Computed values

[r²SCAN+rVV10] parallel bilayer of CdI2-type ZnBr2 on ZrS2 sliding from AbC AbC to AbC BcA stacking, sites labeled bottom to top, uppercase for anions and lowercase for cations, strained to the same lattice parameter (remark: not checked against measurements): sliding barrier starting from the AbC AbC stacking configuration = 16.26 meV per unit cell, ΔEb/A for sliding out of AbC AbC stacking = 1.376 meV/Å², energy barrier for sliding out of AbC BcA stacking = 7.12 meV per unit cell
[r²SCAN+rVV10] a parallel bilayer of CdI2-type ZnBr2 on HfSe2 sliding from AbC AbC to AbC BcA stacking, sites lettered from the bottom, anions in capitals, strained to a common lattice (remark: not checked against measurements; rough, as the fitted sliding curve is poor): sliding barrier starting from the AbC AbC stacking configuration = 16.54 meV per unit cell, ΔEb/A for sliding out of AbC AbC stacking = 1.367 meV/Å², energy barrier for sliding out of AbC BcA stacking = 8.31 meV per unit cell
[optB86b-vdW] parallel MoSi2N4 bilayer sliding from AbBcBbA BcCaCcB to AbBcBbA CaAbAaC stacking, at 2 GPa vertical pressure, sites listed from the bottom up, capitals for anions (remark: not checked against measurements; this method probably binds layers somewhat too strongly): potential energy barrier for sliding one layer over the other = 18.64 meV per unit cell, sliding energy barrier per unit area = 2.554 meV/Å²
[r²SCAN+rVV10] untwisted (0°) bilayer of CdCl2 atop SnSe2 under in-plane interlayer translation from AbC AbC to AbC BcA, sites labeled bottom to top, uppercase for anions and lowercase for cations, strained to the same lattice parameter (remark: not checked against measurements): sliding barrier starting from the AbC AbC stacking configuration = 13.38 meV per unit cell, ΔEb/A for sliding out of AbC AbC stacking = 1.062 meV/Å², energy barrier for sliding out of AbC BcA stacking = 12.93 meV per unit cell, maximum interlayer shear stress for sliding out of AbC AbC stacking = 240 MPa